According to DFT (r2SCAN), Ag(H) Σ11 (113)/[1-10] symmetric tilt grain boundary, fcc Ag host with H at the boundary (area per solute atom of 0.70 nm²) (remark: not checked against measurements) has a surface segregation energy from an interstitial site in bulk Ag, solute at its most stable site on either fracture surface (negative if bound) of -0.57 eV.